First-principles data

crystal & symmetry & method & remark & highest zone-center phonon frequency [cm⁻¹] \\
\hline
ordered Ge$_{0.625}$Si$_{0.375}$S$_2$ & P1 & r2SCAN+rVV10 & without LO-TO splitting & 577 \\
AlBa$_2$SbTe$_5$ & Pnma & r2SCAN+rVV10 & without LO-TO splitting & 333 \\
BeMgSiO$_4$ & Pnma & DFT-r2SCAN & without LO-TO splitting & 989 \\
TiSc$_4$O$_8$ & Cm & DFT-r2SCAN & without LO-TO splitting & 729 \\